Computed values

- O-vacancy defect near the interface of an amorphous HfO$_2$ film on amorphous In$_3$GaZn$_2$O$_8$, site in the amorphous In$_3$GaZn$_2$O$_8$ film, 2.8 Å off interface 2, bonds to 3 indium and 1 zinc: HSE06 (remark: one site in one model; a metastable level; the glass itself may hold the carrier; this method missed its lab check; includes rebonding) vertical CTL (+1 → 0) referenced to the VBM of a-In$_3$GaZn$_2$O$_8$ 2.95 eV, structural relaxation energy after vertical charging, q = +1 to q = 0 0.84 eV, vertical CTL (0 → +1) referenced to the VBM of a-In$_3$GaZn$_2$O$_8$ 1.04 eV, structural relaxation energy after vertical charging, q = 0 to q = +1 1.07 eV, configuration-coordinate difference ΔQ between the +1 and 0 charge states 10.6 amu^½ Å
- bare (111)-oriented copper surface, Si atom (bonded to 3 H and N, and to 3 Cu of the surface; one of 2 alike) of intact adsorbed trisilylamine, surface concentration Γ = 1.14 nm⁻²: PBEsol ΔSCF on r²SCAN+rVV10 geometries (remark: not checked against measurements) shift in Si 2p3/2 binding energy from that of Si bonded to 3 H and N in SiH$_3$(NSi$_2$H$_6$) vapor, after adding the surface's pre-adsorption work function -1.39 eV
- one Pd atom on suspended single-layer 1H-MoS$_2$ with two vertically aligned S vacancies, one per face, relaxed adsorbed position, 79 atoms per periodic cell of the sheet: HSE06+rVV10 on r²SCAN+rVV10 geometries HOMO energy relative to the vacuum level on the atom's side -6.22 eV, E$_{LUMO}$ − E$_{vac}$ (atom side) -4.46 eV
- ionizing electron–Co(SiH$_3$) collision yielding SiH$_3$⁺ + Co + 2e in the gas phase: ωB97M-V//ωB97X-D3(BJ) (remark: not checked against measurements) reaction threshold energy from thermochemistry at 0 K 10.65 eV
- gas-phase dissociative ionization e⁻ + Mo(tBu)Cl5 → Mo(tBu)Cl4 + Cl⁺ + 2 e⁻: r²SCAN-D4//ωB97X-D3(BJ) (remark: not checked against measurements; the neutral has a lower form) reaction threshold energy from thermochemistry at 0 K 14.67 eV
- InAl7N8 (Cm), interstitial B, an ordered alloy: DD-RSH-CAM (remark: a lower state may be missing; this method missed its lab check on levels) zero-phonon line for hole capture in charge state +2 2.94 eV, d$_{FC}$ (hole capture, initial charge state +2) 1.35 eV, average phonon energy for hole capture in charge state +2 90 meV, lower bound on the electron–phonon coupling strength (Huang–Rhys S) for hole capture at defect charge +2 15.0, ΔE$_b$ (classical, nonradiative hole capture, q = +2) 0.47 eV, peak photon energy emitted if hole capture by the +2 charge state is radiative 1.59 eV
- gas-phase dissociative electron attachment e⁻ + ZrCl3(SMe) → ZrCl3 + SMe⁻: ωB97M-V//ωB97X-D3(BJ) (remark: not checked against measurements) reaction threshold energy from thermochemistry at 0 K 1.72 eV
- reaction 9/2 Mo(s) + CH3CH2I(g) → 2 Mo2C(s) + 1/2 MoI2(s) + 5/2 H2(g): RPBE//rev-vdW-DF2 (remark: not checked against measurements) E$_{elec}$(products) − E$_{elec}$(reactants) -0.24 eV, Δ$_r$G at 200 °C, p$_i$ = 1 bar for every gas -1.35 eV, Δ$_r$G at 300 °C, p$_i$ = 1 bar for every gas -1.47 eV, Δ$_r$G at 400 °C, p$_i$ = 1 bar for every gas -1.61 eV
- otherwise H-terminated Si(110), reaction GeH3SiH3(g) → GeH3* + SiH3* (dissociative adsorption) at two bonded surface atoms (bare Si and bare Si), in-plane supercell area of 1.25 nm²: r²SCAN+rVV10 (remark: not checked against measurements) reactant adsorption energy (negative if bound) -0.58 eV, reaction energy ΔE (separated reactants → product) -2.59 eV
- the gas-phase oxidative addition Ru(CO)3 + NH3 → RuH(NH2)(CO)3: PW6B95-D3(BJ)//ωB97X-D3(BJ) (remark: the same calculation in ωB97M-V missed its lab check on activation energies) activation enthalpy at 298 K relative to the separated reactants on the singlet surface -22.7 kJ/mol
- one HF molecule on free-standing pristine hexagonal bilayer SiO2, in its well within the opening: r²SCAN+rVV10 COM–sheet midplane separation 0.00 Å, acute angle between the line from the molecule's F to its H and the sheet's normal 90 degrees, net Bader charge on the molecule -0.05 e, closest H(molecule)···O(sheet) contact 1.84 Å, closest H(molecule)···Si(sheet) contact 2.57 Å, F-H bond length in the molecule 0.949 Å
- bare TiN(100) vs. amorphous SiO$_2$ (4.1 OH nm⁻²), initial uptake of MoCl5 after the inhibitor 1-hexyne (100 Pa; a layer with a one-molecule gap in each cell wherever it stays), P$_{prec}$ = 10 Pa: transition-state theory on rev-vdW-DF2//r²SCAN+rVV10 (no better than guessing on published processes) (remark: this method missed its lab check on sticking probabilities; first steps on ideal surfaces, not a film's selectivity; one patch of a glass that a learned potential made; the slab has a lower form; this approach missed its lab check on selectivity; uptake on SiO2 may be too low; uptake on TiN(100) is rough) base-10 logarithm of the TiN(100)-to-SiO$_2$ uptake rate ratio at 250 °C 1.8, base-10 logarithm of the TiN(100)-to-SiO$_2$ uptake rate ratio at 400 °C 2.5, base-10 logarithm of the TiN(100)-to-SiO$_2$ uptake rate ratio at 550 °C 2.8
- gaseous Rh(CO)(PF3)⁺, cation of: carbonyl(trifluorophosphine)rhodium: ωB97M-V//ωB97X-D3(BJ) multiplicity of the most stable spin state 1
- uncharged aqueous species [B(C$_6$H$_6$O$_7$)(OH)(H$_2$O)], tetrahedral, singlet, ligand bound by 1 alcohol O and 1 carboxyl O, protonated at carboxyl O ×2; ligand, in any protonation state: citrate: ωB97M-V/SMD//B3LYP-D4 with no outer waters highest occupied orbital eigenvalue ε$_H$ -10.483 eV, lowest unoccupied MO energy (orbital may be spatially diffuse) 0.648 eV, ΔG$_{solv}$ (implicit solvent) -142.1 kJ/mol, molecular dipole moment 10.62 D
- antipolar orthorhombic HfO$_2$ (Pbca) with 6.25% of the cations replaced by Y and 3.12% of the anions by F, no applied stress, one SQS realization with cell contents Hf$_{30}$Y$_2$O$_{62}$F$_2$: HSE06 on r²SCAN+rVV10 geometries (remark: not checked against measurements) highest occupied level relative to that of the polar Pca2_1 phase, aligned at the anions -0.11 eV, E$_{CBM}$ − E$_{CBM}$(polar Pca21 phase), aligned at the anions -0.20 eV
- V_O defect in amorphous In-Ga-Zn oxide, In/Ga/Zn = 1/1/2, 162-atom cell, configuration 7: HSE06 (remark: a learned potential made the glass; not checked against measurements; corrected for the glass's own relaxation) activation energy for long-range migration out of the deepest trap site, charge +2 1.49 eV